Computed values

C9H10ClN3O5Ru [P-1] by r2SCAN+rVV10 -> average Bader charge of Ru 1.13 e, average Bader charge of C 0.72 e, average Bader charge of O -1.10 e, average Bader charge of N -1.09 e, average Bader charge of H 0.18 e, average Bader charge of Cl -0.65 e
C4H12N6O3 [P-1] by r2SCAN+rVV10 -> average Bader charge of C 1.04 e, average Bader charge of H 0.28 e, average Bader charge of O -0.59 e, average Bader charge of N -0.95 e